1. a Ga dangling bond (backed by three As) near the interface of Al2O3 on In0.5Ga0.5As(110), 1.2 Å into the In0.5Ga0.5As from interface 1, the upper (110) face of In0.5Ga0.5As against Al2O3, total charge 0, reaction: Ga• + H2 → Ga-H + H: HISS (remark: one path at one site in one model; the released atom ends up bonded, not free; not checked against measurements) energy of the reaction-path starting point relative to the neutral dangling bond and H2 at infinite separation 0.22 eV, E_TS − E(DB⁰) − E(H2, gas) 1.07 eV